DFT results

Nb₅B₂P (I4/mcm, #140) | r²SCAN+SOC | D(E) averaged from about 0.4 eV below to about 0.4 eV above EF: 0.261 states/eV per atom